S1 Sb1 [P2$_{1}$/c, No. 14] | HSE06 with spin-orbit coupling | HSE06+SOC band gap: 0.52 eV | signed inversion gap at the HSE06 level (positive if normal, negative if inverted): 0.52 eV | HSE06 topological band gap: 0.00 eV
Sn5 Te6 [R$\bar{3}$m, No. 166] | HSE06 with spin-orbit coupling | HSE06+SOC band gap: 0.00 eV | HSE06 topological band gap: 0.00 eV
Bi2 K8 Te1 [Immm, No. 71] | HSE06 with spin-orbit coupling | HSE06+SOC band gap: 0.26 eV | signed inversion gap at the HSE06 level (positive if normal, negative if inverted): 0.33 eV
Sc2 Sn1 Te4 [R$\bar{3}$m, No. 166] | HSE06 with spin-orbit coupling | HSE06+SOC band gap: 0.56 eV | signed inversion gap at the HSE06 level (positive if normal, negative if inverted): 0.97 eV | HSE06 topological band gap: 0.00 eV